formula, symmetry, functional, remark, result
tetragonal lutetium zirconium copper oxide (Lu₂Zr₂Cu₂O), "I4/mmm, no. 139", r2SCAN meta-GGA, -, calculated density 8.60 g cm⁻³; formation energy ΔEcp relative to the most competing phases 82 meV/atom; cohesion energy 5.36 eV atom⁻¹; total density of states (TDOS) at EF 0.14 per eV per atom
Tb/AlAs(110) Schottky contact, -, r2SCAN with HSE06 band edges, this method failed a lab check: a barrier's change between two contacts on one III–V crystal; this method failed a lab check: a barrier's change between two nitrides or other such compounds on Si or Ge; 4f levels left out, ΦBn 0.516 eV; ΦBp 1.48 eV
In0.375Ga0.625As0.75P0.25/In0.5Al0.5P on GaAs(001), -, HSE06 with spin–orbit coupling, -, conduction band offset (second layer relative to the first layer) 0.339 eV; valence band offset (first layer relative to the second layer) 0.763 eV; calculated band gap of the first layer 1.10 eV; calculated band gap of the second layer 2.20 eV
ScInTeO6, P321, r2SCAN+rVV10, -, net spin moment 0.00 Bohr magnetons per atom
F-43m GaAs(110) on Fd-3m La2Hf2O7(110), -, r2SCAN+rVV10, -, work of separation W_sep 0.807 J m-2; d_min (film–substrate) 1.92 Å; interfacial dipole shift 1.77 eV
tetragonal yttrium ruthenium silicide (YRu₂Si₂), "I4/mmm, no. 139", DFT (PBEsol), -, average volume per atom 16.3 Å3/atom
rock-salt MgO(100)/tetragonal Sr₂TiO₄(001) interface, -, r2SCAN+rVV10, -, work of separation W_sep 0.572 J m-2; d_min (film–substrate) 2.32 Å; interfacial dipole shift 0.962 eV
rock-salt CdO(100) on top of monoclinic MgWO₄(010), -, r2SCAN+rVV10 with HSE06 band edges, -, valence band offset (film relative to the substrate) 1.76 eV; conduction band offset (film relative to the substrate) -2.18 eV
tetragonal TiAlN₂(001) [rock salt (100)]/cubic KMgF₃(100) interface, -, r2SCAN+rVV10, this method failed a lab check: work of separation, work of separation W_sep 0.810 J m-2
Ce(111) on LiYF4(112) (scheelite structure), -, r2SCAN+rVV10, -, metal–substrate distance 2.03 Å
tetragonal titanium phosphide (Ti₃P), "I4̄, no. 82", r2SCAN meta-GGA, -, net spin moment 0.00 Bohr magnetons per atom
cubic CdF₂(111) on top of monoclinic BiO₂(111), -, r2SCAN+rVV10 with HSE06 band edges, -, valence band offset (film relative to the substrate) -1.64 eV; conduction band offset (film relative to the substrate) 1.28 eV
orthorhombic Ba₂PdF₆(100) contacted by fcc Al(100), -, r2SCAN+rVV10 with HSE06 band edges, this method failed a lab check: a barrier's change between two metals on one substrate, ΦBn 1.25 eV; ΦBp 2.77 eV
orthorhombic Na₃AgO₂(001)/cubic PbTiO₃(100) interface, -, r2SCAN+rVV10, -, work of separation W_sep 1.85 J m-2; d_min (film–substrate) 1.99 Å; interfacial dipole shift -3.84 eV
Ag(001)–La-terminated La₂SiO₅(010) interface, -, r2SCAN+rVV10, this method failed a lab check: a work of adhesion's change between two substrates, work of separation W_sep 0.650 J m-2; work of adhesion (capped at twice the metal surface energy) 0.651 J m-2; Young–Dupré contact angle 120 deg
cubic SrO(100)/tetragonal TlAlF₄(001) interface, -, r2SCAN+rVV10, -, work of separation W_sep 0.399 J m-2; d_min (film–substrate) 2.57 Å; interfacial dipole shift -0.555 eV